Computed values

[harmonic transition-state theory on RPBE//rev-vdW-DF2] the reaction (CH3)3CNH2* → CH3C(CH2)(CH3)NH2* + H* on Rh(111) precovered with 3.0 CH2CHCH2 per nm², 1.01 nm² cell (remark: the layer rearranges into a higher form than its reference, and a lower one may exist; may be too fast, as any rise to the separated fragments isn't counted; the reactant is unbound in this method, so this means little): decadic logarithm of the forward rate coefficient in s⁻¹ at 200 °C = -0.8, decadic logarithm of the forward rate coefficient in s⁻¹ at 300 °C = 1.5, decadic logarithm of the forward rate coefficient in s⁻¹ at 400 °C = 3.2
[harmonic transition-state theory on rev-vdW-DF2] reaction chd* → cyclo[CH2CHCHCHCHCH]* + H* on Ir(111) precovered with 1.9 (EtCp) per nm², 1.61 nm² cell, chd: 1,3-cyclohexadiene (remark: this method missed its lab check on clean surfaces' barriers; may be too fast, as any rise to the separated fragments isn't counted): decadic logarithm of the forward rate coefficient in s⁻¹ at 200 °C = 8.8, decadic logarithm of the forward rate coefficient in s⁻¹ at 300 °C = 9.5, decadic logarithm of the forward rate coefficient in s⁻¹ at 400 °C = 10.0
[harmonic transition-state theory on optB88-vdW//rev-vdW-DF2] reaction Ru(Me-amd)2(CO)2* → Ru(Me-amd)(CO)2* + Me-amd* on Ru(10-15) precovered with 5.9 CH3 per nm², 1.69 nm² cell, Me-amd: N,N'-dimethylacetamidinate (remark: the same calculation in rev-vdW-DF2 missed its lab check on clean surfaces' barriers; the layer rearranges into a higher form than its reference, and a lower one may exist; the search may have missed a lower arrangement of the layer; may be too fast, as any rise to the separated fragments isn't counted): decadic logarithm of the forward rate coefficient in s⁻¹ at 200 °C = 12.1, decadic logarithm of the forward rate coefficient in s⁻¹ at 300 °C = 12.4, decadic logarithm of the forward rate coefficient in s⁻¹ at 400 °C = 12.6, log10 of the reactive sticking probability at 300 °C, assuming no blocking by the layer = 0.0
[harmonic transition-state theory on r2SCAN+rVV10//rev-vdW-DF2] reaction AlF* + H* → Al* + HF* on Al/Ru-terminated RuAl(110) (remark: the same calculation in rev-vdW-DF2 missed its lab check on barriers; the slab's lower magnetic state isn't used): log10 of the forward rate constant in s⁻¹ at 200 °C, per site at unit coverages = -14.5, log10 of the forward rate constant in s⁻¹ at 300 °C, per site at unit coverages = -9.6, log10 of the forward rate constant in s⁻¹ at 400 °C, per site at unit coverages = -6.2, log₁₀(k_−1/s⁻¹), reverse step, per site with θ = 1 for each reacting adsorbate, T = 300 °C = 12.0
[harmonic transition-state theory on rev-vdW-DF2] reaction Mo(CH2CHCH2)Cp(CO)2* → Mo(cyclo[CCHCHCHCH])(CH2CHCH2)(CO)2* + H* on Mo(110) precovered with 4.6 NH per nm², 1.75 nm² cell (remark: this method missed its lab check on clean surfaces' barriers; the barrier may be too high, as the path starts above the reactants' lowest state; may be too fast, as any rise to the separated fragments isn't counted): decadic logarithm of the forward rate coefficient in s⁻¹ at 200 °C = -1.7, decadic logarithm of the forward rate coefficient in s⁻¹ at 300 °C = 0.9, decadic logarithm of the forward rate coefficient in s⁻¹ at 400 °C = 2.7, log10 of the reactive sticking probability at 300 °C, assuming no blocking by the layer = 0.0